[rev-vdW-DF2] ZrV₂Ru₃ [No. 123], (110) surface, film thickness 8.4 Å (remark: doubtful: it includes the strain energy of another functional's geometry): surface energy = 2.68 J/m2
[DFT-LDA] IrAl₆Si₂ [No. 189], (10-10) surface, film thickness 17.3 Å (remark: doubtful: it includes the strain energy of another functional's geometry): surface energy = 1.04 J/m2
[r2SCAN+SOC] W2RuPt [I4/mmm], (100) surface, 5.8 Å film: surface energy = 3.50 J/m2
[DFT (PBEsol)] Ga₃Al₂As₄Sb [No. 8], (010) surface, film thickness 8.2 Å: surface energy = 0.67 J/m2